Simulation summary

| formula | system | theory | remark | ΔE_B(In 3d) with respect to the pristine-film In average [eV] |
|---|---|---|---|---|
| amorphous InGaZnO4 of low density (4.75 g/cm³) | In atom (neighbours O at 2.14, 2.17, 2.17, 2.22 and 2.52 Å; H at 1.83 Å; nearest metal Zn at 2.99 Å; 1.83 Å from the defect) at an O vacancy holding one H (charge -1; as H on metal; the missing O was bonded to 3 In; nearest metals In at 2.0 Å, In at 2.2 Å, In at 2.3 Å, Ga at 3.2 Å and Zn at 3.6 Å) | HSE06 ΔSCF on r2SCAN geometries | not checked against measurements; a learned potential made the glass; it may ionize in a larger cell; metals trap two of the electrons, and in HSE06 such forms are almost never as stable as charge +1; without the cell's charged background, about 0.2 eV higher per unit of positive charge | 0.08 |